Calculated properties

We ran OFR2 on InNi₂Nb (space group P4/mmm, tetragonal) and found that its formation energy per atom is -0.16 eV atom⁻¹.

When InAlPSb (space group R3m) is calculated with PET-MAD-S 1.6 (machine-learned potential), the mean atomic volume is 27.2 Å³ per atom.

We ran HSE12 on Ga₂NiY (space group R3̄m, rhombohedral) (at the lattice parameters of YNiSi₂) and found that its N(E) within ~0.2 eV of EF is 0.317 states/eV per atom and its ⟨vF⟩ is 6.949 10⁵ m/s.

We ran HSE12s on InOsMoLi (space group F4̄3m, cubic) and found that its mean atomic volume is 14.9 Å³ per atom.

We ran DFT (PBEsol) on Fe₂TlNaS₄ (space group Cm, monoclinic) (remark: not the ground state; doubtful: the cell and its end members may not have kept one structure) and found that its ΔH_mix relative to TlFeS₂ (C2/m) and NaFeS₂ (C2/m) is 24.00 meV atom⁻¹.

When VIn₃O₄ (space group Imm2, orthorhombic) is calculated with SG4, the mean atomic volume is 17.7 Å³ per atom.

When Fe6InSi (space group P4/mmm) is calculated with PET-OMat-S (machine-learned potential), the bulk modulus B0 is 132 GPa.

When cadmium carbodiimide (space group R3̄m, rhombohedral) is calculated with GW (G₀W₀@HSE06), the computed minimum direct band gap is 4.258 eV.